First-principles data

[HSE06] K5H3F2 (010) surface (C2/m), t_film = 5.8 Å: calculated bandgap = 3.35 eV
[HSE06] BaSrSn2F12 (R-3m): calculated bandgap = 7.38 eV
[LDA] D019 MoIr3 (10-10) surface, t_film = 14.2 Å: calculated bandgap = 0.00 eV
[MS0] Ni2TeSe3 (C2/m): calculated bandgap = 0.00 eV
[r²SCAN+rVV10] Ti3Cu (110) surface (P4/mmm), t_film = 6.1 Å: calculated bandgap = 0.00 eV
[HSE06] SrNiCu2 (10-10) surface (R-3m), t_film = 4.7 Å: calculated bandgap = 0.00 eV
[HSE06+D3(BJ)] WReS3Se (Cm), two-dimensional structure, number of layers: 2: calculated bandgap = 0.00 eV
[HSE06] Co5Ni (P-62m), (10-10) surface, 14.8 Å film: calculated bandgap = 0.00 eV